Calculated properties

RuTi₂O₇ (#14)
functional: r2SCAN+rVV10
volume per atom: 10.4 Å³ per atom

GaAuTi₂ (#59)
functional: DFT (r2SCAN)
volume per atom: 16.4 Å³ per atom

Al₄YN₅ (#4)
functional: DFT (r2SCAN)
ΔHf: -1.64 eV/atom

WSnTiO₇ (#4)
functional: r2SCAN+rVV10
volume per atom: 11.4 Å³ per atom

InMg₃N₃ (#194)
functional: DFT (r2SCAN)
ΔHf: -0.45 eV/atom

carbon dioxide-I
functional: diffusion Monte Carlo on cohesion (with LDA's fixed nodes)
DMC cohesive energy: 5.74 eV/atom

NbCo2CdP3 (P3m1)
functional: r2SCAN+rVV10
net spin moment: 0.00 μB/atom

ZnFeO₅P (#15)
functional: r2SCAN+U
bulk modulus B0: 162 GPa

Li2HfO3 (C2/c)
functional: DFT (r2SCAN)
volume per atom: 9.9 Å³ per atom

Tl₂RuLa₅ (#55)
functional: r2SCAN+DMFT at 600 K with a fixed double counting
percentage of magnetic-ion-derived states at the poorer edge of the DMFT gap Eg, reported as 0 if Eg is zero or set by a wide band: 0.00 %

VMoCoAgZnSi (P1)
functional: DFT (r2SCAN)
volume per atom: 13.4 Å³ per atom

MgB2C2 (Cmce)
functional: r2SCAN+rVV10
volumetric mass density: 2.45 g/cm^3
decomposition energy (negative if stable): -115 meV/atom
atomisation energy per atom: 6.19 eV/atom

Mg3Ta2N4 (P63/mmc)
functional: DFT (r2SCAN)
remark: the magnetic order is undecided
maximum local magnetic moment: 0.08 μB
μ0M: 0.06 T
abs((N_↑ − N_↓)/(N_↑ + N_↓)) at EF: 36 %

AlPS₄ (aluminum thiophosphate) (#112)
functional: r2SCAN+rVV10
ΔHf: -0.69 eV/atom

BaMg2P2 (P-3m1), (01-11) surface
functional: DFT (r2SCAN)
IP: 3.76 eV

Ni3SiH (Pm-3m), (210) surface, no spin
functional: DFT (r2SCAN)
electron work function: 4.72 eV